DFT results

[HSE06 hybrid DFT] cubic Al2 Cu1 Rh1 [Fm-3m, no. 225]: average volume per atom = 13 Å3/atom
[r2SCAN+SOC] trigonal Pt1 S2 Se2 Zr1 [P-3m1, no. 164]: computed minimum direct band gap = 0.877 eV
[rMS-RPBEl] tetragonal SrHfO3, under biaxial strain of +1% in the (001) plane: computed band-gap energy = 4.2 eV [expt.: unstrained SrHfO3 (cubic perovskite, Pm-3m): band gap = 6.1 eV]
[WC] MoAl2Cu [P4/mmm]: enthalpy of formation = -0.1 eV/atom
[r2SCAN meta-GGA] hexagonal Ca1 Cu2 Si1 [P63/mmc, no. 194]: density of states within about 0.2 eV of the Fermi energy = 0.328 states/eV per atom
[DFT-LDA] cubic Cd1 Cu1 Si1 [F-43m, no. 216]: density of states within about 0.2 eV of the Fermi energy = 0.317 states/eV per atom, average Fermi velocity = 10.54 10⁵ m/s
[r2SCAN+D3(BJ)] rhombohedral Al1 As7 Bi1 Ga7 [R3m, no. 160]: enthalpy of formation = -0.4 eV/atom
[DFT (PBEsol)] orthorhombic Al1 In2 N4 Sc1 [Cmmm, no. 65]: lowest q = 0 optical phonon frequency ν_opt (minus sign if imaginary) = 101.0 1/cm
[r2SCAN meta-GGA] cubic Cs1 Na1 O6 Ta2 [Fm-3m, no. 225] (remark: doubtful): mh* (harmonic average over directions) = 1.522 m0
[r2SCAN meta-GGA] tetragonal Nb2 Rh3 Ta1 [P4/mmm, no. 123] (remark: without LO-TO splitting): highest phonon wavenumber at q = 0 (without LO–TO splitting) = 217 1/cm
[HSE06 hybrid DFT] triclinic Ga1 K1 S3 Se1 Si1 [P1, no. 1]: lowest q = 0 optical phonon frequency ν_opt (minus sign if imaginary) = 53.23 1/cm
[DFT (PBEsol)] tetragonal Ge1 Sn4 [I4/m, no. 87]: density = 7.440 g/cc, average nearest-neighbor distance ⟨dNN⟩ = 3.026 angstrom, average nearest-neighbor distance around Ge (CN = 12) = 3.248 angstrom